DFT results

4H-SiC in P63mc, Sc on Si's site next to a vacancy of C, on the hexagonal site of C and the quasi-cubic site of Si, net spin 0 μB at charge +1 and 1 μB at charge 0 / DD-r²SCAN (remark: such barriers missed their lab check, and real ones can be far lower) / Marcus barrier height for electron trapping at the defect with charge +1 0.97 eV / classical activation energy for hole capture at charge 0, from the CC diagram 0.70 eV / ΔE_b for h⁺ capture (Marcus), initial charge state 0 0.66 eV
amorphous phase of ZrSiO4, one N2 molecule, at one cell's bottleneck, in a ring of 5 Zr, 4 Si and 9 O atoms, centred 1.87 Å from the nearest atom of the undisturbed glass, closest contact N to O 2.45 Å / rev-vdW-DF2 on r²SCAN+rVV10 geometries (remark: not checked against measurements; a learned potential made the glass; bonds of the glass change) / overall permeation barrier along the optimal minimum-energy path (MEP) through the glass, referenced to the isolated gas species 1.47 eV / E_TS − E_min for diffusion (TS: highest point of the easiest path through the glass, min: lowest-energy site) 1.06 eV
MgZn7Se8 in F-43m, Mg-site Au, atomically ordered alloy / DD-RSH-CAM / nearest-neighbour Au–Se distance, charge state +1 2.50 Å / distance of the Au atom from the lattice site, charge +1 0.14 Å / nearest-neighbour Au–Se distance, charge state 0 2.53 Å / distance of the Au atom from the lattice site, charge 0 0.07 Å / nearest-neighbour Au–Se distance, charge state -1 2.52 Å / distance of the Au atom from the lattice site, charge -1 0.09 Å
monoclinic ZrO2 in P21/c, Ir on Zr's site, net spin 1 μB at charge 0 and 0 μB at charge -1 / DD-r²SCAN (remark: such values missed their lab check) / emission linewidth at 0 K for electron capture by the 0 charge state 0.52 eV
amorphous SiO2 slab bearing 4.1 OH per square nanometer of surface, band of the Si-O stretch of OH bonded to Si (mixed with the bend of OH bonded to Si; motion of the slab's own bonds; the higher in wavenumber of 2 such; one mode per cell) at the reacting site before the step O-H* + SiMe3(OEt) → O-SiMe2(OEt)* + CH4, supercell cross-section 1.5 nm² / DFT-PBEsol (remark: such values missed their lab check in r2SCAN+rVV10; one small patch, and a learned potential made the glass) / harmonic wavenumber 1057 1/cm
suspended 6-cation-layer-thick membrane cut parallel to the (101) plane of polar orthorhombic HfO2 (Pmn2_1), indices based on a 3.4 × 5.1 × 3.8 Å cell, 1 H2O uptake on each face per 26 Å² cell, faces named relative to the as-cut polar direction / LDA on r²SCAN+rVV10 geometries (remark: not checked against measurements; the film left that phase as it relaxed, and what it became depends on the search; sensitive to the arrangement of H) / electron potential energy in vacuum outside the positive polar surface minus that outside the negative one -0.32 eV
additional titanium atom in the amorphous Al2O3 matrix, in charge state 0, mean value across supercells / DFT (r2SCAN) (remark: a learned potential made the glass) / atoms-in-molecules charge of Ti at the migration TS 1.16 e / total magnetic moment at the transition state of migration 2 μB / nearest-neighbor distance of Ti at the transition state of migration 2.06 Å / strain energy of the glass at the transition state of migration 8.01 eV
In-Zn-O in the amorphous phase (In:Zn at. ratio 1:1), In atom (bonded to 4 O; 2.68 Å from the defect) at an O vacancy holding two H (charge 0; as two H on metals; the missing O was bonded to 3 In and 1 Zn; nearest metals Zn at 1.9 Å, In at 2.1 Å, In at 2.2 Å, In at 2.8 Å and In at 3.0 Å) / DFT (r2SCAN) (remark: not checked against measurements; a learned potential made the glass; with the core hole its sign may differ) / initial-state indium 1s core-electron binding energy minus its mean value in the film without defects -0.16 eV / initial-state contribution to the In 1s binding energy shift, referenced to the same atom with no defect present -0.16 eV
In-Ga-O in the amorphous phase (In:Ga at. ratio 1:1), In atom (with a share of the trapped electrons; neighbours O at 2.18, 2.22, 2.31, 2.40 and 2.51 Å; nearest metal Ga at 2.86 Å; 1.98 Å from the defect) at an O vacancy with one H 2.1 Å away (charge -1; as H on metal; the missing O was bonded to 2 In and 1 Ga; the metals nearest to the vacant site are Ga at 1.6 Å, In at 2.0 Å, In at 2.2 Å, In at 3.7 Å and Ga at 3.7 Å) / LAK ΔSCF on r²SCAN geometries (remark: not checked against measurements; a learned potential made the glass; it may ionize in a larger cell; metals trap two of the electrons, and in HSE06 such forms are almost never as stable as charge +1; without the cell's charged background, about 0.2 eV higher per unit of positive charge) / ΔBE(In 3d) relative to the In mean in the defect-free film -0.23 eV
EtSH adsorbed on hydroxylated α-Al2O3(0001), with 5.1 terminal OH and 5.1 bridging OH per nm², molecular adsorption, coverage 0.73 nm⁻² / HSE06-D3//r²SCAN+rVV10 (remark: not checked against measurements) / adsorption energy (negative if bound) -0.73 eV
NbC in Fm-3m, Zn at an interstitial site / DFT (r2SCAN) (remark: not checked against measurements) / dissolution energy of Zn, referenced to bulk Zn 6.89 eV
monoclinic As2Se3, Cl at an interstitial site / r²SCAN+rVV10 (remark: the guest may have taken a host atom's site; this charge state isn't settled) / nearest-neighbour Cl–As distance, charge state +3 2.26 Å
pristine Ru(0001), band of the C-H stretch of CH3 bonded to C (the lower in wavenumber of 2 such; 2 modes per cell) at the reacting site after the step SiH3(NiPr2) → SiH3* + NiPr2*, supercell cross-section 1.0 nm² / rev-vdW-DF2 (remark: such values missed their lab check in r2SCAN+rVV10; the product may have lower forms) / mean harmonic wavenumber weighted by IR intensity 2795 1/cm
amorphous phase of In-Ga-Zn-O with 1:1:2 cation stoichiometry, H atom (neighbours Ga at 1.51 Å (which has 3 O), Zn at 2.15 Å (4 O); nearest O at 2.14 and 2.47 Å) at an O vacancy with one H 3.4 Å away (charge 0; as H on metal; the missing O was bonded to 2 Ga and 1 Zn; the metals nearest to the vacant site are Ga at 1.3 Å, Ga at 2.0 Å, Zn at 2.6 Å, Zn at 3.1 Å and Zn at 3.4 Å) / DFT (r2SCAN) (remark: a learned potential made the glass; this form is never the stable one in HSE06) / integrated s spin density within the atom's PAW sphere 0.001 electrons
clean Ge(100)-p(2×2) with buckled dimers, N atom (in C4H10N; bonded to 2 C, and to Ge of the surface) of the adsorbed product of the step SiH2(NEt2)2 → SiH2(NEt2)* + NEt2*, θ = 0.78 nm⁻² / r²SCAN ΔSCF on r²SCAN+rVV10 geometries (remark: its lab check passed, but had no case like this; the product may have lower forms) / BE(N 1s) relative to E_vac of the surface prior to adsorption (single-line experimental calibration) 402.45 eV
In-Ga-O in the amorphous phase (In:Ga at. ratio 1:2), Ga atom (bonded to 4 O; 3.66 Å from the defect) at an O vacancy with one H 3.4 Å away (charge +1; as H on metal; the missing O was bonded to 1 In and 3 Ga; the metals nearest to the vacant site are Ga at 1.8 Å, Ga at 2.0 Å, Ga at 2.2 Å, In at 2.7 Å and Ga at 3.3 Å) / LAK on r²SCAN geometries (remark: such values missed their lab check; a learned potential made the glass) / gallium-71 quadrupolar coupling C_Q 16.8 MHz